{"compound": "HfVPt2Se8", "space_group": "P2/m, #10", "system": "spins ferromagnetic", "method": "r²SCAN+D3(BJ)", "cell parameter a [Å]": 6.215, "lattice parameter b [Å]": 3.678, "c-axis length [Å]": 11.65, "density ρ [g/cm^3]": 7.804, "average nearest-neighbor distance [Å]": 2.538, "lattice angle β of the conventional cell [°]": 90.94}
{"compound": "RbInI4O12", "space_group": "C2, #5", "method": "PBEsol+D3(BJ)", "computed direct band gap [eV]": 3.236}
{"compound": "CoP2O6 (cobalt(II) metaphosphate)", "space_group": "P-31m, #162", "method": "B1WC", "remark": "not the ground state", "total magnetic moment per atom [μ_B/atom]": 0.33}
{"compound": "FeZn2", "space_group": "Pnma, #62", "method": "PBEsol+DMFT", "largest long-lived d-shell local moment in the paramagnetic state [μ_B]": 1.582, "highest instantaneous on-site magnetic moment of the d electrons [μ_B]": 2.139, "quasiparticle mass renormalisation": 4.309}
{"compound": "NiOBr", "space_group": "Pmmn", "method": "rVV10", "bulk modulus [GPa]": 52}
{"compound": "HgSnBi2", "space_group": "P4_2/mmc, #131", "method": "DFT (LDA)", "remark": "doubtful: it includes the strain energy of another functional's geometry", "ΔE relative to the Fm-3m configuration [meV/atom]": 6.014}
{"compound": "C6H4F8N2O6", "space_group": "P-1, #2", "method": "rVV10", "remark": "doubtful", "directional harmonic mean hole mass ⟨1/mh*⟩⁻¹ [m_e]": 8.869}
{"compound": "Ba4Sn2As5", "space_group": "P2/m, #10", "method": "PET-OMat-S (machine-learned potential)", "Voigt–Reuss–Hill shear modulus [GPa]": 13.86, "Hill-averaged Young's modulus [GPa]": 36.38, "VRH Poisson's ratio": 0.312, "speed of sound (longitudinal, polycrystalline) [km/s]": 3.074, "polycrystalline shear wave velocity [km/s]": 1.607, "Debye temperature ΘD from the average sound velocity [K]": 167.4}
{"compound": "InAl3PAs3", "space_group": "Pmm2", "method": "DFT-r2SCAN", "bulk modulus [GPa]": 75}
{"compound": "AgSO4 (silver(II) sulphate)", "space_group": "I-4, #82", "method": "revTPSS", "remark": "doubtful: it includes the strain energy of another functional's geometry", "ΔEf [eV/atom]": -0.80}
{"compound": "ilmenite-type magnesium metasilicate", "system": "+1.5% biaxial strain in the (11-20) plane", "method": "DFT-HSE06", "threshold energy for strong absorption (10 per micrometer) [eV]": 8.589, "reflectivity at 589 nm [%]": 6.167, "real refractive index (589 nm)": 1.661, "imaginary part of the refractive index at 589 nm": 0.000, "real refractive index (193 nm)": 1.784, "imaginary part of the refractive index at 193 nm": 0.000, "measured": "unstrained MgSiO3 (clinoenstatite): refractive index = 1.66 (at 589 nm, single listed index)"}
{"compound": "InAsS2", "space_group": "R-3m, #166", "method": "AM05", "V/N [Å^3/atom]": 23.0}
{"compound": "Ga8P4As3Sb", "space_group": "P3m1", "method": "DFT-r2SCAN", "V/N [Å^3/atom]": 22.2}
{"compound": "La2GaAl2Sn", "space_group": "Imm2", "method": "DFT-PBEsol", "V/N [Å^3/atom]": 24.8}
{"compound": "Pb3Cd2S5", "space_group": "R-3m", "method": "LAK", "computed direct band gap [eV]": 1.675}
{"compound": "YZr2Rh4Zn", "space_group": "R-3m, #166", "system": "on the lattice of ScZr2Rh4Zn", "method": "DFT-r2SCAN", "average DOS within approximately ±0.2 eV of the Fermi level [states/eV per atom]": 0.623}
{"compound": "NpIr2Si2", "space_group": "P4/nmm", "system": "+0.75% uniaxial strain along [001]", "method": "PET-OMat-S (machine-learned potential)", "remark": "not the ground state", "V/N [Å^3/atom]": 16.9}
{"compound": "TiSn4", "space_group": "Cmmm", "method": "r²SCAN+D3(BJ)", "density ρ [g/cm^3]": 6.980, "average nearest-neighbor distance [Å]": 2.892, "cell parameter a [Å]": 6.378, "lattice parameter b [Å]": 12.71, "c-axis length [Å]": 3.067, "⟨dNN⟩ (Sn site, 2-fold coordination) [Å]": 2.892}
{"compound": "Co2Pt3", "space_group": "C2/m", "method": "DFT-PBEsol", "⟨dNN⟩ (Pt site, 12-fold coordination) [Å]": 2.675}
{"compound": "ordered In0.75Al0.25Sb", "space_group": "P2/m, #10", "method": "DFT-PBEsol", "cell parameter a [Å]": 7.262, "lattice parameter b [Å]": 4.200, "c-axis length [Å]": 7.356, "density ρ [g/cm^3]": 6.733, "average nearest-neighbor distance [Å]": 2.918, "lattice angle β of the conventional cell [°]": 109.3}
{"compound": "In3Al4As4P3", "space_group": "R3m, #160", "method": "DFT-r2SCAN", "electron effective mass m* [m_e]": 0.36}
{"compound": "cementite-type Cr3C", "method": "r²SCAN+rVV10", "V/N [Å^3/atom]": 9.5}
{"compound": "Au2Pb", "space_group": "Fd-3m, #227", "system": "-0.5% biaxial strain in the (001) plane", "method": "DFT (LDA)", "remark": "without LO-TO splitting", "highest Γ-point phonon frequency [cm^-1]": 221}
{"compound": "MgV2O5", "space_group": "Cmcm, #63", "system": "-1.2% uniaxial strain along [001]", "method": "PET-OMat-S (machine-learned potential)", "ΔE vs. the undeformed cell [meV/atom]": 0.605, "stress along the uniaxial loading direction (positive for tension) [GPa]": -1.196}